A (11$\bar{2}$0) slab of HfN (hafnium nitride) (P6$_3$mc) (3.5 Å film) was studied in rev-vdW-DF2, where its density of states within about 0.2 eV of the Fermi level equals 0.482 states/eV per atom.

A two-dimensional crystal of ordered GaSe$_{0.5}$S$_{0.5}$ (P3m1) (1 layer) was studied in PBE+D3 (remark: doubtful), where its ionization energy equals 6.18 eV.

Within r2SCANh, SnGeO4 (Cmmm) is found to have a calculated band gap of 2.58 eV.

Within r2SCAN+D4, the sodium indium sulfide NaInS$_2$ (R$\bar{3}$m) is found to have a bulk modulus of 55 GPa.

A sheet of BN was studied in HSE06@PBE, where its ionization energy equals 6.62 eV.

A (0001) slab of Cu-Sn compound Cu$_3$Sn (P6$_3$/mmc) (8.5 Å film) was studied in vdW-DF-cx (remark: doubtful: it includes the strain energy of another functional's geometry), where its surface energy equals 1.40 J/m2.

Within r2SCAN, a (001) slab of ordered Hf$_{0.5}$Ti$_{0.5}$Si$_2$ (C2/m) (19.2 Å film) is found to have a density of states within about 0.2 eV of the Fermi level of 0.260 states/eV per atom.

Within PBE+D3(BJ), a neutral Zr self-interstitial (Zr$_{\mathrm{i}}$) in ZrPCl (P3m1) (under +0.8% of biaxial strain in the (0001) plane, 27-atom cell, from the pure elements) is found to have a defect formation energy of -0.66 eV.

Within r2SCAN, a (010) slab of In$_2$Al$_2$N$_3$P (Cm) (7.0 Å film) is found to have a surface energy of 1.06 J/m2.

A two-dimensional crystal of ordered In$_{0.5}$Ga$_{0.5}$S (R3m) (3 layers) was studied in LDA (remark: doubtful), where its electron affinity equals 5.39 eV.

Within PBE0@PBE, the magnesium cadmium zinc telluride MgCdZnTe$_3$ (P3m1) is found to have a calculated band gap of 2.41 eV.

A (001) slab of MgGeO$_3$ (magnesium metagermanate) (C2/m) (17.8 Å film) was studied in HSE06@PBE, where its electron affinity equals 4.28 eV.

A (010) slab of TaW$_2$Ge$_2$Si$_4$ (Cm) (9.2 Å film) was studied in PBEsol, where its density of states within about 0.2 eV of the Fermi level equals 0.663 states/eV per atom.

TiSiO$_4$ (titanium orthosilicate) (F$\bar{4}$3m) was studied in rigid-ion Morse (force field), where its volume equals 20.0 Å³/atom.

Within PBE, Ti$_8$V$_2$C$_3$N$_3$ (P3m1) is found to have an energy of formation of -0.97 eV/atom.

Pb2Si4C5Ge (Cm) was studied in r2SCAN (remark: doubtful: a reported test of magnetic order or of stability may not show what is said of it), where its energy of formation equals 0.46 eV/atom.

Within PBEsol, Sn substituting for Ta (site 1 of 3) in Ta3NbC3 (R3m) (8.33% Sn) is found to have a lattice constant a of 3.124 Å, a lattice constant c of 30.60 Å, a mean distance from the doped site to its 6 nearest neighbours of 2.314 Å and a change in volume per atom of 1.364 %.

Within PBE, a neutral Nb vacancy (VNb) (3-fold site) in ordered Na$_{0.5}$Li$_{0.5}$NbO$_3$ (R3) (40-atom cell) is found to have a largest spin moment on one atom of 0.560 μB.

Within PBE0@PBE, neutral Si on the As site (SiAs) in chalcopyrite magnesium silicon arsenide (32-atom cell) is found to have a calculated gap between filled and empty levels of 1.218 eV, a net spin moment of the cell of 1 μB and a largest spin moment on one atom of 0.175 μB.

the indium gallium aluminum nitride InGa$_2$Al$_3$N$_6$ (Cm) was studied in r2SCAN, where its lattice constant a equals 11.79 Å, its lattice constant b equals 3.195 Å and its lattice constant c equals 7.596 Å.

A two-dimensional crystal of MnSSe (P2/m) (1 layer) was studied in LDA, where its density of states within about 0.2 eV of the Fermi level equals 0.466 states/eV per atom, its spin polarisation near the Fermi level equals -41.97 % and its largest spin moment on one atom equals 2.593 μB.

Within SevenNet-l3i5 (machine-learned potential), a (100) slab of Ta-Ni compound TaNi$_3$ (Pmmn) (8.5 Å film) is found to have a surface energy of 1.60 J/m2.

Within PBEsol, neutral Sr on the Ba site (SrBa) (next to 8 Ba) in ordered Ba$_{0.75}$Sr$_{0.25}$ (Fm$\bar{3}$m) (32-atom cell) is found to have a density of states within about 0.4 eV of the Fermi level of 1.432 states/eV per atom.

Within LDA, Sn$_2$Pt$_2$S$_2$SbSe$_5$ (Cm) (far pair) (remark: doubtful: it includes the strain energy of another functional's geometry) is found to have an interaction energy of the pair (negative for attraction) of 0.820 eV.